Simulation summary

Crystal & System & Method & Remark & Reaction energy of ligand uptake [eV] \\
\hline
GaF$_{3}$(01$\bar{1}$2) with an extra GaF$_{3}$ formula unit & reaction Ga(C2H5)* + F* + C2H6(g) → Ga(C2H5)2* + HF(g) at the added Ga atom (originally bonded to 6 F), cell area 2.01 nm² & rev-vdW-DF2//r2SCAN+rVV10 & not checked against measurements & 1.02 \\
HfF$_{4}$(100) facet & reaction Hf(CF3COO)3* + F* + CF3COOH(g) → Hf(CF3COO)4* + HF(g) at a top Hf atom (originally bonded to 6 F), cell area 1.52 nm² & ωB97M-V//r2SCAN+rVV10 & not checked against measurements; a state may be metastable & 0.81 \\